First-principles data

Al replacing In, plus added F, near the interface of an amorphous HfO2 layer on amorphous In2O3, distance from interface 1 into the amorphous In2O3: 3.0 Å
functional: HISS
remark: one site in one model; a metastable level in HSE06; includes a wider rearrangement of the stack; the same calculation in HSE06 missed its lab check
Fermi level above the amorphous In2O3 VBM at which charge states 0 and -1 have equal formation energy: 1.33 eV